Computed values

We ran rev-vdW-DF2 on the band of the Ge-Si stretch of SiH bonded to two Cl and Ge (mixed with the motion of the slab's own bonds; one mode per cell) at the reacting site after the step SiH2Cl2(g) → SiHCl2* + H* (at the two atoms of one dimer (bare Si and bare Ge)) on bare silicon (001) surface with a 2×1 reconstruction (2.4 nm² surface cell) (remark: not checked against measurements; the product may have lower forms) and found that its infrared intensity (per cell, field normal to the surface) is 0.1 km/mol.